Q: What does DD-PBE0 on HSE06 geometries give for a Nb–Si defect pair (Nb_{Zr}–Si_{Zr}) in monoclinic zirconia (space group P2₁/c, No. 14) (charge -1, spin 1, about C1 symmetry, nucleus: O with 1 Si at 1.69 Å, 1 Zr at 2.16 Å and 1 Nb at 2.26 Å, 2.26 Å from the atom with the most spin)?
A: The ¹⁷O Fermi contact term is 1.67 MHz, the anisotropic part b of the ¹⁷O hyperfine interaction (A∥ = a_iso + 2b) is -1.81 MHz, the ¹⁷O quadrupole coupling constant is -3.97 MHz and the atomic spin population (Voronoi partitioning) is 0.059 electrons.

Task: estimate the DD-PBE0 on HSE06 geometries result for a N–Y defect pair (N_{O}–Y_{Zr}) in HfZrO₄ (HZO) (space group Pc, No. 7) (polar orthorhombic phase, Hf and Zr in alternate (001) planes, charge +1, spin 1/2, on the O site with 2 Hf and 1 Zr at a mean 2.11 Å, about C1 symmetry, nucleus: O with 1 N at 1.36 Å, 1 Hf at 2.10 Å and 1 Zr at 2.26 Å, 1.36 Å from the atom with the most spin).
Answer: ¹⁷O Fermi contact term -20.2 MHz, anisotropic part b of the ¹⁷O hyperfine interaction (A∥ = a_iso + 2b) -40.3 MHz, ¹⁷O quadrupole coupling constant -10.5 MHz and atomic spin population (Voronoi partitioning) 0.226 electrons

Q: What does r2SCAN on HSE06 geometries give for Ni on the Si site (Ni_{Si}) in sinoite (disilicon dinitride oxide) (charge -1, spin 3/2, about C1 symmetry, nucleus: O with 1 Si at 1.59 Å and 1 Ni at 1.78 Å, 1.78 Å from the atom with the most spin) (remark: in a test radical the isotropic part was over 25% off the all-electron value)?
A: The ¹⁷O Fermi contact term is -28.3 MHz and the anisotropic part b of the ¹⁷O hyperfine interaction (A∥ = a_iso + 2b) is -5.55 MHz.

Task: estimate the PBEsol on HSE06 geometries result for an Al–Y defect pair (Al_{Si}–Y_{Zr}) in zircon (ZrSiO₄) (charge -1, spin 1/2, about Cs symmetry, nucleus: O with 1 Si at 1.63 Å and 2 Zr at 2.13 to 2.31 Å, 2.74 Å from the atom with the most spin, mean of 2 alike).
Answer: ¹⁷O Fermi contact term -3.72 MHz, anisotropic part b of the ¹⁷O hyperfine interaction (A∥ = a_iso + 2b) -7.69 MHz, ¹⁷O quadrupole coupling constant 2.37 MHz and atomic spin population (Voronoi partitioning) 0.047 electrons

Task: estimate the PBEsol on HSE06 geometries result for a Sn–Sn defect pair (Sn_{Hf}–Sn_{Hf}) in monoclinic hafnium oxide (space group P2₁/c, No. 14) (charge +1, spin 1/2, about C1 symmetry, nucleus: O with 1 Sn at 2.17 Å and 2 Hf at 2.18 to 2.24 Å, with the most spin).
Answer: ¹⁷O Fermi contact term -17.3 MHz, anisotropic part b of the ¹⁷O hyperfine interaction (A∥ = a_iso + 2b) -64.4 MHz, ¹⁷O quadrupole coupling constant -5.26 MHz and atomic spin population (Voronoi partitioning) 0.440 electrons

Q: What does DD-PBE0 on HSE06 geometries give for a F–Y defect pair (F_{O}–Y_{Al}) in sapphire (alumina) (charge 0, spin 1/2, about C1 symmetry, nucleus: O with 4 Al at 1.85 to 1.96 Å, 3.53 Å from the atom with the most spin) (remark: this charge is never the stable one)?
A: The ¹⁷O Fermi contact term is -64.3 MHz, the anisotropic part b of the ¹⁷O hyperfine interaction (A∥ = a_iso + 2b) is -4.38 MHz, the ¹⁷O quadrupole coupling constant is 1.82 MHz and the atomic spin population (Voronoi partitioning) is 0.043 electrons.

Q: What does r2SCAN on HSE06 geometries give for Zn on Ge's site in rutile GeO2 (space group P42/mnm) (charge 0, spin 1, about Cs symmetry, nucleus: O with 2 Ge at 1.95 to 1.97 Å and 1 Zn at 2.09 Å, with the most spin) (remark: in a test radical the isotropic part was over 25% off the all-electron value)?
A: The ¹⁷O Fermi contact term is -32.9 MHz and the anisotropic part b of the ¹⁷O hyperfine interaction (A∥ = a_iso + 2b) is -19.2 MHz.

Q: What does r2SCAN on HSE06 geometries give for an Al–Zr defect pair (Al_{Si}–Zr_{Si}) in alpha-quartz silica (charge 0, spin 1/2, about C1 symmetry, nucleus: O with 2 Si at 1.61 to 1.62 Å, 4.75 Å from the atom with the most spin) (remark: HSE06, which gave the structure, may spread the hole too far; in a test radical the isotropic part was over 25% off the all-electron value)?
A: The ¹⁷O Fermi contact term is -2.28 MHz and the anisotropic part b of the ¹⁷O hyperfine interaction (A∥ = a_iso + 2b) is -5.93 MHz.

Task: estimate the PBEsol on HSE06 geometries result for O on As's site next to S on As's site in zinc-blende GaAs (space group F-43m) (charge +1, spin 1/2, about Cs symmetry, nucleus: O with 3 Ga at 2.01 Å, part of the defect, 3.01 Å from the atom with the most spin) (remark: this charge is never the stable one).
Answer: ¹⁷O Fermi contact term -94.0 MHz, anisotropic part b of the ¹⁷O hyperfine interaction (A∥ = a_iso + 2b) -6.36 MHz, ¹⁷O quadrupole coupling constant 6.32 MHz and atomic spin population (Voronoi partitioning) 0.078 electrons

Task: estimate the hybrid DFT (HSE06) result for a Ga–H defect pair (Ga_{Ti}–Hᵢ) in rutile titanium dioxide (space group P4₂/mnm, No. 136) (charge -1, spin 1/2, about C1 symmetry, nucleus: O with 3 Ti at 1.88 to 2.04 Å, 2.04 Å from the atom with the most spin).
Answer: ¹⁷O Fermi contact term 5.73 MHz, anisotropic part b of the ¹⁷O hyperfine interaction (A∥ = a_iso + 2b) -2.47 MHz, ¹⁷O quadrupole coupling constant 1.39 MHz, ηQ 0.78, atomic spin population (Voronoi partitioning) 0.015 electrons and s contribution to the site's PAW-sphere spin magnetisation -0.001 electrons

Q: What does DD-PBE0 on HSE06 geometries give for a Mg–N defect pair (Mg_{In}–N_{O}) in bixbyite indium oxide (space group Ia-3, No. 206) (charge +2, spin 1, on the In site with 6 O at a mean 2.19 Å, about C1 symmetry, nucleus: O with 4 In at 2.16 to 2.23 Å, 2.84 Å from the atom with the most spin)?
A: The ¹⁷O Fermi contact term is -4.26 MHz, the anisotropic part b of the ¹⁷O hyperfine interaction (A∥ = a_iso + 2b) is -1.89 MHz, the ¹⁷O quadrupole coupling constant is -1.05 MHz and the atomic spin population (Voronoi partitioning) is 0.030 electrons.

Q: What does r2SCAN on HSE06 geometries give for a Ca–vacancy defect pair (Ca_{Ga}–V_{Ga}) in beta-gallium oxide (charge -1, spin 1/2, on the Ga site with 4 O at a mean 1.84 Å and the Ga site with 6 O at a mean 2.00 Å, about C1 symmetry, nucleus: O with 3 Ga at 1.83 to 1.95 Å, 2.56 Å from the atom with the most spin) (remark: in a test radical the isotropic part was over 25% off the all-electron value)?
A: The ¹⁷O Fermi contact term is -5.97 MHz and the anisotropic part b of the ¹⁷O hyperfine interaction (A∥ = a_iso + 2b) is -2.77 MHz.

Q: What does hybrid DFT (HSE06) give for Mn on Hf's site in HfSiO4 (space group I41/amd) (charge 0, spin 3/2, about C2v symmetry, nucleus: O with 1 Si at 1.60 Å and 1 Hf at 2.00 Å, 2.81 Å from the atom with the most spin, mean of 2 alike)?
A: The ¹⁷O Fermi contact term is -1.58 MHz, the anisotropic part b of the ¹⁷O hyperfine interaction (A∥ = a_iso + 2b) is -1.18 MHz, the ¹⁷O quadrupole coupling constant is -3.53 MHz, the ηQ is 0.12, the atomic spin population (Voronoi partitioning) is 0.013 electrons and the s contribution to the site's PAW-sphere spin magnetisation is 0.001 electrons.

Q: What does DD-PBE0 on HSE06 geometries give for a Li–vacancy defect pair (Li_{Mg}–V_{O}) in rock-salt magnesium oxide (charge 0, spin 1/2, about C4v symmetry, nucleus: O with 6 Mg at 2.09 to 2.11 Å, 6.33 Å from the atom with the most spin, mean of 4 alike)?
A: The ¹⁷O Fermi contact term is -1.05 MHz, the anisotropic part b of the ¹⁷O hyperfine interaction (A∥ = a_iso + 2b) is -0.12 MHz, the ¹⁷O quadrupole coupling constant is -0.07 MHz and the atomic spin population (Voronoi partitioning) is 0.001 electrons.

Q: What does r2SCAN on HSE06 geometries give for Cr on the La site (Cr_{La}) in hexagonal lanthanum oxide (space group P-3m1, No. 164) (charge 0, spin 3/2, about Cs symmetry, nucleus: O with 1 Cr at 1.93 Å and 3 La at 2.46 to 2.56 Å, 1.93 Å from the atom with the most spin, mean of 2 alike) (remark: in a test radical the isotropic part was over 25% off the all-electron value)?
A: The ¹⁷O Fermi contact term is -3.81 MHz and the anisotropic part b of the ¹⁷O hyperfine interaction (A∥ = a_iso + 2b) is 3.25 MHz.

Q: What does PBEsol on HSE06 geometries give for Ca on Y's site next to interstitial H in cubic Y2O3 (space group Ia-3) (charge -1, spin 1/2, on the Y site with 6 O at a mean 2.28 Å, about C1 symmetry, nucleus: O with 4 Y at 2.25 to 2.32 Å, 2.76 Å from the atom with the most spin) (remark: this charge is never the stable one)?
A: The ¹⁷O Fermi contact term is -5.25 MHz, the anisotropic part b of the ¹⁷O hyperfine interaction (A∥ = a_iso + 2b) is -4.59 MHz, the ¹⁷O quadrupole coupling constant is -0.75 MHz and the atomic spin population (Voronoi partitioning) is 0.028 electrons.

Q: What does DD-PBE0 on HSE06 geometries give for Pd on the Zn site (Pd_{Zn}) in wurtzite zinc oxide (charge +2, spin 1, about C3v symmetry, nucleus: O with 4 Zn at 1.94 to 1.98 Å, 4.97 Å from the atom with the most spin, mean of 6 alike)?
A: The ¹⁷O Fermi contact term is -1.32 MHz, the anisotropic part b of the ¹⁷O hyperfine interaction (A∥ = a_iso + 2b) is -1.17 MHz, the ¹⁷O quadrupole coupling constant is -0.39 MHz and the atomic spin population (Voronoi partitioning) is 0.012 electrons.